Calculated properties

r2SCAN gives MoRu3 in P-6m2 a plasma frequency of 7.03 eV, a rms Fermi velocity of 5.22 ×10⁵ m/s, a resistivity times mean free path of 5.64 ×10⁻¹⁶ Ω m², a lowest plasma frequency of 6.34 eV, a highest plasma frequency of 7.35 eV and a resistivity times mean free path along best axis of 5.18 ×10⁻¹⁶ Ω m².
r2SCAN predicts that Y2Rh2CuSi3 in Amm2 has a plasma frequency of 3.86 eV, a rms Fermi velocity of 5.06 ×10⁵ m/s, a resistivity times mean free path of 17.9 ×10⁻¹⁶ Ω m², a lowest plasma frequency of 3.32 eV, a highest plasma frequency of 4.22 eV and a resistivity times mean free path along best axis of 16.5 ×10⁻¹⁶ Ω m².
r2SCAN gives MgIn12Sn3 in P4/mmm a plasma frequency of 7.37 eV, a rms Fermi velocity of 11.2 ×10⁵ m/s, a resistivity times mean free path of 10.8 ×10⁻¹⁶ Ω m², a lowest plasma frequency of 6.55 eV, a highest plasma frequency of 7.75 eV and a resistivity times mean free path along best axis of 9.82 ×10⁻¹⁶ Ω m².
r2SCAN gives Ca2Au4InGa3 in P-4m2 a plasma frequency of 5.57 eV, a rms Fermi velocity of 8.01 ×10⁵ m/s, a resistivity times mean free path of 13.2 ×10⁻¹⁶ Ω m², a lowest plasma frequency of 4.43 eV, a highest plasma frequency of 6.06 eV and a resistivity times mean free path along best axis of 10.8 ×10⁻¹⁶ Ω m².
r2SCAN predicts that Y3CuSi3 in C2/m has a plasma frequency of 1.72 eV, a rms Fermi velocity of 2.76 ×10⁵ m/s, a resistivity times mean free path of 51.2 ×10⁻¹⁶ Ω m², a lowest plasma frequency of 1.37 eV, a highest plasma frequency of 2.03 eV and a resistivity times mean free path along best axis of 33.9 ×10⁻¹⁶ Ω m².
r2SCAN gives CaIrAs in I41md a plasma frequency of 3.02 eV, a rms Fermi velocity of 3.80 ×10⁵ m/s, a resistivity times mean free path of 24.8 ×10⁻¹⁶ Ω m², a lowest plasma frequency of 2.71 eV, a highest plasma frequency of 3.16 eV and a resistivity times mean free path along best axis of 20.5 ×10⁻¹⁶ Ω m².
r2SCAN predicts that Y8Ni2Pd in C2/m has a plasma frequency of 2.28 eV, a rms Fermi velocity of 2.24 ×10⁵ m/s, a resistivity times mean free path of 22.8 ×10⁻¹⁶ Ω m², a lowest plasma frequency of 1.86 eV, a highest plasma frequency of 2.86 eV and a resistivity times mean free path along best axis of 14.9 ×10⁻¹⁶ Ω m².
r2SCAN gives LiLaGe2 in Pnma a plasma frequency of 2.01 eV, a rms Fermi velocity of 3.72 ×10⁵ m/s, a resistivity times mean free path of 48.0 ×10⁻¹⁶ Ω m², a lowest plasma frequency of 1.54 eV, a highest plasma frequency of 2.63 eV and a resistivity times mean free path along best axis of 31.3 ×10⁻¹⁶ Ω m².
r2SCAN predicts that Nb2Mn21C6 in Fm-3m has a plasma frequency of 1.27 eV, a rms Fermi velocity of 1.07 ×10⁵ m/s, a resistivity times mean free path of 36.0 ×10⁻¹⁶ Ω m² and a spin polarisation of current of 7 %.
r2SCAN gives Sc2Pt4GaAl in Amm2 a plasma frequency of 4.29 eV, a rms Fermi velocity of 4.85 ×10⁵ m/s, a resistivity times mean free path of 14.2 ×10⁻¹⁶ Ω m², a lowest plasma frequency of 3.26 eV, a highest plasma frequency of 4.75 eV and a resistivity times mean free path along best axis of 11.1 ×10⁻¹⁶ Ω m².
r²SCAN+rVV10 gives TlCePdSe3 in P21/m a plasma frequency of 1.44 eV, a rms Fermi velocity of 2.94 ×10⁵ m/s, a resistivity times mean free path of 71.2 ×10⁻¹⁶ Ω m², a lowest plasma frequency of 0.17 eV, a highest plasma frequency of 2.35 eV and a resistivity times mean free path along best axis of 26.5 ×10⁻¹⁶ Ω m².
r2SCAN gives ScPdPtAu in I-4m2 a plasma frequency of 4.66 eV, a rms Fermi velocity of 6.89 ×10⁵ m/s, a resistivity times mean free path of 16.2 ×10⁻¹⁶ Ω m², a lowest plasma frequency of 3.96 eV, a highest plasma frequency of 5.82 eV and a resistivity times mean free path along best axis of 10.6 ×10⁻¹⁶ Ω m².
r²SCAN+rVV10 gives Ag2Te3 in Immm a plasma frequency of 6.17 eV, a rms Fermi velocity of 12.6 ×10⁵ m/s, a resistivity times mean free path of 16.9 ×10⁻¹⁶ Ω m², a lowest plasma frequency of 0.96 eV, a highest plasma frequency of 8.42 eV and a resistivity times mean free path along best axis of 9.92 ×10⁻¹⁶ Ω m².
r2SCAN predicts that Zn2InGa2 in I4/mmm has a plasma frequency of 8.56 eV, a rms Fermi velocity of 13.9 ×10⁵ m/s, a resistivity times mean free path of 9.68 ×10⁻¹⁶ Ω m², a lowest plasma frequency of 6.06 eV, a highest plasma frequency of 9.56 eV and a resistivity times mean free path along best axis of 7.91 ×10⁻¹⁶ Ω m².
r2SCAN gives Ba8NiAu2Zn in P2/m a plasma frequency of 1.89 eV, a rms Fermi velocity of 2.84 ×10⁵ m/s, a resistivity times mean free path of 41.9 ×10⁻¹⁶ Ω m², a lowest plasma frequency of 1.78 eV, a highest plasma frequency of 2.02 eV and a resistivity times mean free path along best axis of 36.6 ×10⁻¹⁶ Ω m².
r²SCAN+rVV10 predicts that SrCa2Cu2 in Cmc21 has a plasma frequency of 3.12 eV, a rms Fermi velocity of 4.19 ×10⁵ m/s, a resistivity times mean free path of 22.6 ×10⁻¹⁶ Ω m², a lowest plasma frequency of 2.86 eV, a highest plasma frequency of 3.28 eV and a resistivity times mean free path along best axis of 20.7 ×10⁻¹⁶ Ω m².
r2SCAN predicts that Ti4Pt3Cu4 in Immm has a plasma frequency of 3.97 eV, a rms Fermi velocity of 3.95 ×10⁵ m/s, a resistivity times mean free path of 13.1 ×10⁻¹⁶ Ω m², a lowest plasma frequency of 1.09 eV, a highest plasma frequency of 5.03 eV and a resistivity times mean free path along best axis of 8.36 ×10⁻¹⁶ Ω m².
r2SCAN gives CaMg4Ag2 in P42/mnm a plasma frequency of 5.50 eV, a rms Fermi velocity of 8.32 ×10⁵ m/s, a resistivity times mean free path of 14.2 ×10⁻¹⁶ Ω m², a lowest plasma frequency of 5.30 eV, a highest plasma frequency of 5.87 eV and a resistivity times mean free path along best axis of 12.5 ×10⁻¹⁶ Ω m².
r2SCAN predicts that Sr2Pd4CuGe3 in P-4m2 has a plasma frequency of 4.63 eV, a rms Fermi velocity of 5.86 ×10⁵ m/s, a resistivity times mean free path of 13.8 ×10⁻¹⁶ Ω m², a lowest plasma frequency of 3.33 eV, a highest plasma frequency of 5.16 eV and a resistivity times mean free path along best axis of 11.1 ×10⁻¹⁶ Ω m².
r2SCAN predicts that BaZn2Si2 in I4/mmm has a plasma frequency of 3.70 eV, a rms Fermi velocity of 8.26 ×10⁵ m/s, a resistivity times mean free path of 30.9 ×10⁻¹⁶ Ω m², a lowest plasma frequency of 3.12 eV, a highest plasma frequency of 3.97 eV and a resistivity times mean free path along best axis of 28.2 ×10⁻¹⁶ Ω m².
r2SCAN gives ScZr6N8 in Fm-3m a plasma frequency of 5.39 eV, a rms Fermi velocity of 9.47 ×10⁵ m/s and a resistivity times mean free path of 16.4 ×10⁻¹⁶ Ω m².
r2SCAN gives CrPt2Sn4 in R-3m a plasma frequency of 5.14 eV, a rms Fermi velocity of 7.99 ×10⁵ m/s, a resistivity times mean free path of 15.4 ×10⁻¹⁶ Ω m², a lowest plasma frequency of 3.74 eV, a highest plasma frequency of 5.71 eV and a resistivity times mean free path along best axis of 12.8 ×10⁻¹⁶ Ω m².
r2SCAN predicts that Mg3Pt3CuZn2 in P-62m has a plasma frequency of 5.70 eV, a rms Fermi velocity of 8.26 ×10⁵ m/s, a resistivity times mean free path of 13.5 ×10⁻¹⁶ Ω m², a lowest plasma frequency of 5.15 eV, a highest plasma frequency of 5.95 eV and a resistivity times mean free path along best axis of 12.7 ×10⁻¹⁶ Ω m².
r2SCAN gives ZrTaAs in I4/mmm a plasma frequency of 4.29 eV, a rms Fermi velocity of 5.39 ×10⁵ m/s, a resistivity times mean free path of 15.0 ×10⁻¹⁶ Ω m², a lowest plasma frequency of 3.43 eV, a highest plasma frequency of 4.66 eV and a resistivity times mean free path along best axis of 13.2 ×10⁻¹⁶ Ω m².